[PBEsol on HSE06 geometries] alpha-alumina, pair made of an O-site vacancy and a Ca-for-Al substitution, charge +2, spin 1/2, about C1 symmetry, nucleus: O with 4 Al at 1.86 to 2.00 Å, 2.61 Å from the atom with the most spin: isotropic ¹⁷O HFCC = -0.71 MHz, anisotropic ¹⁷O hyperfine coupling constant b (A∥ = a + 2b) = -6.41 MHz, nuclear quadrupole coupling constant of ¹⁷O = 2.15 MHz, integrated spin magnetization in the atom's Voronoi volume = 0.037 electrons
[r2SCAN on HSE06 geometries] monoclinic HfO2 in P21/c, Ca on Hf's site next to a vacancy of O, charge +1, spin 1/2, on the O site with 3 Hf at a mean 2.08 Å, about C1 symmetry, nucleus: O with 3 Hf at 2.02 to 2.15 Å, 2.93 Å from the atom with the most spin (remark: this charge is never the stable one; in a test radical the isotropic part was over 25% off the all-electron value): isotropic ¹⁷O HFCC = -5.03 MHz, anisotropic ¹⁷O hyperfine coupling constant b (A∥ = a + 2b) = -5.52 MHz
[PBEsol on HSE06 geometries] alpha-quartz silica in P3221, Os-for-Si substitution, charge -1, spin 3/2, about C2 symmetry, nucleus: O with 2 Si at 1.60 to 1.62 Å, 4.36 Å from the atom with the most spin, mean of 2 alike: isotropic ¹⁷O HFCC = -0.64 MHz, anisotropic ¹⁷O hyperfine coupling constant b (A∥ = a + 2b) = -0.18 MHz, nuclear quadrupole coupling constant of ¹⁷O = -4.71 MHz, integrated spin magnetization in the atom's Voronoi volume = 0.003 electrons
[PBEsol on HSE06 geometries] monoclinic ZrO2 in P21/c, Ti on Zr's site next to a vacancy of O, charge +1, spin 1/2, on the O site with 3 Zr at a mean 2.09 Å, about C1 symmetry, nucleus: O with 1 Ti at 2.12 Å and 3 Zr at 2.14 to 2.25 Å, 2.12 Å from the atom with the most spin: isotropic ¹⁷O HFCC = -3.34 MHz, anisotropic ¹⁷O hyperfine coupling constant b (A∥ = a + 2b) = -2.66 MHz, nuclear quadrupole coupling constant of ¹⁷O = 0.27 MHz, integrated spin magnetization in the atom's Voronoi volume = 0.016 electrons
[r2SCAN on HSE06 geometries] HZO in Pc, Sc-for-Hf substitution, polar orthorhombic phase, Hf and Zr in alternate (001) planes, charge +1, spin 1, about C1 symmetry, nucleus: O with 2 Zr at 2.03 to 2.26 Å and 1 Hf at 2.12 Å, 2.57 Å from the atom with the most spin (remark: a lower, rearranged state exists; in a test radical the isotropic part was over 25% off the all-electron value): isotropic ¹⁷O HFCC = -9.61 MHz, anisotropic ¹⁷O hyperfine coupling constant b (A∥ = a + 2b) = -9.76 MHz
[r2SCAN on HSE06 geometries] rock salt magnesium oxide, Rh-for-Mg substitution, charge +2, spin 1/2, about D4h symmetry, nucleus: O with 1 Rh at 2.04 Å and 5 Mg at 2.13 to 2.22 Å, 2.04 Å from the atom with the most spin, mean of 2 alike (remark: in a test radical the isotropic part was over 25% off the all-electron value): isotropic ¹⁷O HFCC = -0.15 MHz, anisotropic ¹⁷O hyperfine coupling constant b (A∥ = a + 2b) = 1.07 MHz
[r2SCAN on HSE06 geometries] β-gallium oxide in C2/m, C-for-O substitution, charge -1, spin 1/2, on the O site with 3 Ga at a mean 1.87 Å, about Cs symmetry, nucleus: O with 3 Ga at 1.84 to 1.96 Å, 2.99 Å from the atom with the most spin (remark: in a test radical the isotropic part was over 25% off the all-electron value): isotropic ¹⁷O HFCC = -15.2 MHz, anisotropic ¹⁷O hyperfine coupling constant b (A∥ = a + 2b) = -4.73 MHz